First-principles data

1. CaGe3Ru in I4mm, No. 107: r2SCAN Ca 3d projected DOS at the Fermi level (states/eV per Ca atom) 0.34, Ru 4d projected DOS at the Fermi level (states/eV per Ru atom) 0.85, Ge 4s projected DOS at the Fermi level (states/eV per Ge atom) 0.063, Ge 4p projected DOS at the Fermi level (states/eV per Ge atom) 0.35
2. ClF2Na in P6_3/mmc, No. 194: r²SCAN shifted to the HSE06 gap n⊥c (λ = 589 nm) 1.38, refractive index nc at 589 nm 1.91
3. Ba3Si4 in Immm, No. 71: r2SCAN ωp 2.77 eV, vF,rms 3.86 ×10⁵ m/s, ρλ 28.3 ×10⁻¹⁶ Ω m², lowest free-carrier plasma energy 1.69 eV, largest principal value of ωp 3.95 eV, ρ0λ along the best axis 15.4 ×10⁻¹⁶ Ω m²
4. Ba2Pd6GaBi in C2/m: r2SCAN Ba 5d projected DOS at the Fermi level (states/eV per Ba atom) 0.25, Pd 4d projected DOS at the Fermi level (states/eV per Pd atom) 0.30, Ga 4s projected DOS at the Fermi level (states/eV per Ga atom) 0.019, Ga 4p projected DOS at the Fermi level (states/eV per Ga atom) 0.50, Bi 6s projected DOS at the Fermi level (states/eV per Bi atom) 0.063, Bi 6p projected DOS at the Fermi level (states/eV per Bi atom) 0.92